{"formula": "NiAg3", "sg": "P4/mmm, No. 123", "xc": "OFR2", "E_form [eV/atom]": 0.1}
{"formula": "RaAs2O6", "sg": "P-31m", "xc": "PET-MAD-S 1.6 (machine-learned potential)", "compression modulus [GPa]": 106}
{"formula": "NbGa", "sg": "Cmcm, No. 63", "xc": "PET-OMAD-S (machine-learned potential)", "G_VRH [GPa]": 69.92, "Young's modulus (Voigt–Reuss–Hill average) [GPa]": 182.3, "Poisson's ratio (Voigt–Reuss–Hill average)": 0.303, "polycrystalline longitudinal sound velocity [km/s]": 5.455, "shear sound speed (polycrystalline) [km/s]": 2.898, "θ_D from elastic constants [K]": 380.9}
{"formula": "K2MgHfTe4", "sg": "I-42m, No. 121", "xc": "PET-OMAD-S (machine-learned potential)", "elastic stiffness c44 [GPa]": 7.86, "Poisson's ratio (Voigt–Reuss–Hill average)": 0.277, "polycrystalline longitudinal sound velocity [km/s]": 2.556, "shear sound speed (polycrystalline) [km/s]": 1.420, "θ_D from elastic constants [K]": 146.4}